{"formula": "α-cristobalite SiO2(101) surface with 4.9 single silanol groups per nm²", "case": "band of the O-H stretch of weakly hydrogen-bonded OH bonded to Si (the lower in wavenumber of 2 such; 2 modes per cell) at the reacting site before the step O-H* + SiMe3(NMe2) → O-SiMe3* + HNMe2, cell area 1.6 nm²", "xc": "rev-vdW-DF2", "remark": "not checked against measurements", "infrared band strength per cell for out-of-plane polarisation [km/mol]": 33}